Calculated properties

crystal & space group & theory & theoretical density [g/cm³] & decomposition energy ΔE$_d$ (compound minus competing phases) [meV atom⁻¹] & atomization energy per atom [eV atom⁻¹] \\
\hline
MoO$_6$SbSc & Pbca, no. 61 & r2SCAN+rVV10 & 5.09 & 35 & 5.78 \\